Fe3Zn (Fm-3m) | r²SCAN | lowest optical phonon frequency at Γ (imaginary shown as negative) 202.2 cm^-1
alpha-CF4 (C2/c), at 1.5 GPa | MS2 | computed minimum direct band gap 10.37 eV